compound	symmetry	theory	formation energy [eV per atom]
Sr2NaAuO4	P4/mmm	HSE06 hybrid DFT	-1.8